At the GGA-PBEsol level, trigonal BaMg2O8P2 [No. 147] shows a mean electron effective mass of 0.50 electron masses.
According to AM05, rhombohedral HgO3Pb [No. 161] has a formation energy of -0.57 eV per atom.
According to HSE, Na2CaHfTe4 [P2/m] (at 2 GPa) (remark: without LO-TO splitting) has a highest zone-center phonon frequency of 222 cm⁻¹.
At the r²SCAN level, orthorhombic HfNb5Pd2 [No. 71] (-1% biaxial strain in the (100) plane) shows a lattice constant a of 3.592 Å, a lattice constant b of 4.367 Å, a lattice constant c of 17.82 Å, a density of 10.16 g/cm³, a mean distance to the nearest neighbour of 2.769 Å and a shortest distance from Pd to its first shell of neighbours of 2.736 Å.
According to GGA-PBEsol, trigonal BaHfO8P2 [No. 164] has a mean electron effective mass of 0.69 electron masses.
According to PET-MAD-S 1.6 (machine-learned potential), cubic Ca4O3Te [No. 221] has a shear modulus (Hill average) of 49.66 GPa, a Young's modulus (Hill average) of 119.7 GPa, a highest zone-centre vibration of the computed cell of 420.4 cm⁻¹, a Poisson's ratio (Hill average) of 0.205, a longitudinal speed of sound in a polycrystal of 6.124 km/s and a transverse speed of sound in a polycrystal of 3.731 km/s.
At the LDA level, In2B3As3Sb2 [Imm2] (at 16 GPa) shows a volume of 17.4 Å³ per atom.
According to LDA, monoclinic P4V [No. 12] has a volume of 15.0 Å³ per atom.